Computed values

| crystal | symmetry | theory | result |
|---|---|---|---|
| IrInBi | F-43m | TPSS | volume 23 Å³ per atom |
| Y3Fe3Bi4 | Fdd2, #43 | PBE | formation energy -0.2 eV per atom |